DFT results

1. H atom loss from gaseous SnH(NH2)2 to form Sn(NH2)2: ωB97M-V//ωB97X-D3(BJ) (remark: not checked against measurements) bond dissociation energy at 0 K 1.05 eV
2. gas-phase dissociation WO(NMe2)2 → W(NMe2)2 + O: r²SCAN-D4//ωB97X-D3(BJ) (remark: not checked against measurements; a ground state's spin is unsure) bond dissociation energy at 0 K 8.28 eV
3. Cl atom loss from gaseous TiH3Cl to form TiH3: r²SCAN-D4//ωB97X-D3(BJ) (remark: not checked against measurements) bond dissociation energy at 0 K 4.69 eV
4. O atom loss from gaseous CrOBr to form CrBr: PBE0-D3(BJ)//ωB97X-D3(BJ) (remark: not checked against measurements) bond dissociation energy at 0 K 4.57 eV
5. the gas-phase dissociation InMe2(OSiH3) → InMe(OSiH3) + CH3: CCSD(T)//ωB97X-D3(BJ) (remark: not checked against measurements) bond dissociation energy at 0 K 2.66 eV
6. gas-phase dissociation SiHMeCl2 → SiHCl2 + CH3: r²SCAN-D4//ωB97X-D3(BJ) (remark: not checked against measurements) bond dissociation energy at 0 K 3.63 eV
7. gas-phase dissociation IrCp(CO)(NH3) → IrCp(CO) + NH3: r²SCAN-D4//ωB97X-D3(BJ) (remark: not checked against measurements; a ground state's spin is unsure) bond dissociation energy at 0 K 1.43 eV
8. the gas-phase dissociation C2H3Cl → CHClCH + H, parent molecule: chloroethylene: r²SCAN-D4//ωB97X-D3(BJ) (remark: not checked against measurements) bond dissociation energy at 0 K 4.55 eV
9. H atom loss from gaseous RuH(CO)2 to form Ru(CO)2: CCSD(T)//ωB97X-D3(BJ) (remark: not checked against measurements) bond dissociation energy at 0 K 2.55 eV
10. gas-phase dissociation GeCl(OEt) → Ge(OEt) + Cl: ωB97M-V//ωB97X-D3(BJ) (remark: not checked against measurements) bond dissociation energy at 0 K 4.32 eV
11. gas-phase dissociation BMeCl → BMe + Cl: r²SCAN-D4//ωB97X-D3(BJ) (remark: not checked against measurements) bond dissociation energy at 0 K 4.52 eV
12. gas-phase dissociation GaMe2(PH3) → GaMe(PH3) + CH3: r²SCAN-D4//ωB97X-D3(BJ) (remark: not checked against measurements) bond dissociation energy at 0 K 1.68 eV
13. the gas-phase dissociation AlMe2(NEt2) → AlMe2 + NEt2: r²SCAN-D4//ωB97X-D3(BJ) (remark: not checked against measurements) bond dissociation energy at 0 K 3.72 eV
14. unimolecular gas-phase decomposition of Mo(C2H4)(CO)5 to Mo(C2H4)(CO)4 + CO: r²SCAN-D4//ωB97X-D3(BJ) (remark: not checked against measurements) bond dissociation energy at 0 K 1.58 eV
15. the gas-phase dissociation SiH3(NH2) → SiH2(NH2) + H: B2GP-PLYP-D3(BJ)//ωB97X-D3(BJ) (remark: not checked against measurements) bond dissociation energy at 0 K 3.76 eV
16. the gas-phase dissociation TiCp(OMe)2 → TiCp(OMe) + OCH3: PBE0-D3(BJ)//ωB97X-D3(BJ) (remark: not checked against measurements) bond dissociation energy at 0 K 4.24 eV
17. the gas-phase dissociation Rh(CNMe) → Rh + CNMe, CNMe: methyl isocyanide: ωB97M-V//ωB97X-D3(BJ) (remark: not checked against measurements; a ground state's spin is unsure; an atom's spin-orbit lowering may be too small) bond dissociation energy at 0 K 2.11 eV
18. unimolecular gas-phase decomposition of AgCl(C2H4) to AgCl + C2H4: B2GP-PLYP-D3(BJ)//ωB97X-D3(BJ) (remark: not checked against measurements) bond dissociation energy at 0 K 1.20 eV
19. gas-phase dissociation GeCl2(thf) → GeCl(thf) + Cl, thf: tetrahydrofuran: PBE0-D3(BJ)//ωB97X-D3(BJ) (remark: not checked against measurements) bond dissociation energy at 0 K 4.12 eV
20. Br atom loss from gaseous MgClBr to form MgCl: ωB97M-V//ωB97X-D3(BJ) (remark: not checked against measurements) bond dissociation energy at 0 K 4.11 eV
21. the gas-phase dissociation Zr(OMe)4 → Zr(OMe)3 + OCH3: PBE0-D3(BJ)//ωB97X-D3(BJ) (remark: not checked against measurements) bond dissociation energy at 0 K 4.64 eV
22. F atom loss from gaseous Ta(CF3)F4 to form Ta(CF3)F3: PBE0-D3(BJ)//ωB97X-D3(BJ) (remark: not checked against measurements) bond dissociation energy at 0 K 5.81 eV
23. the gas-phase dissociation MoCl2(PMe3)2 → MoCl2(PMe3) + PMe3: B2GP-PLYP-D3(BJ)//ωB97X-D3(BJ) (remark: not checked against measurements; a ground state's spin is unsure) bond dissociation energy at 0 K 1.63 eV
24. unimolecular gas-phase decomposition of La(SH)3 to La(SH)2 + SH: ωB97M-V//ωB97X-D3(BJ) (remark: not checked against measurements) bond dissociation energy at 0 K 4.15 eV
25. Br atom loss from gaseous SiBr3I to form SiBr2I: ωB97M-V//ωB97X-D3(BJ) (remark: not checked against measurements) bond dissociation energy at 0 K 3.69 eV
26. gas-phase dissociation Y(MeCp)3 → Y(MeCp)2 + MeCp: B2GP-PLYP-D3(BJ)//ωB97X-D3(BJ) (remark: not checked against measurements) bond dissociation energy at 0 K 4.19 eV
27. F atom loss from gaseous TiF3(NH3) to form TiF2(NH3): B2GP-PLYP-D3(BJ)//ωB97X-D3(BJ) (remark: not checked against measurements) bond dissociation energy at 0 K 6.14 eV
28. unimolecular gas-phase decomposition of PO(OH)2 to PO(OH) + OH: ωB97M-V//ωB97X-D3(BJ) (remark: not checked against measurements) bond dissociation energy at 0 K 2.25 eV
29. gas-phase dissociation SnMe3Br → SnMe3 + Br: ωB97M-V//ωB97X-D3(BJ) (remark: not checked against measurements) bond dissociation energy at 0 K 3.65 eV
30. gas-phase dissociation SnH2(NCMe) → SnH2 + MeCN, NCMe: acetonitrile: B2GP-PLYP-D3(BJ)//ωB97X-D3(BJ) (remark: not checked against measurements) bond dissociation energy at 0 K 0.62 eV
31. gas-phase dissociation ZnMe(SiMe3) → ZnMe + SiMe3: ωB97M-V//ωB97X-D3(BJ) (remark: not checked against measurements) bond dissociation energy at 0 K 2.97 eV
32. gas-phase dissociation Ir(EtCp)(CO) → Ir(EtCp) + CO: PBE0-D3(BJ)//ωB97X-D3(BJ) (remark: not checked against measurements; a ground state's spin is unsure) bond dissociation energy at 0 K 3.14 eV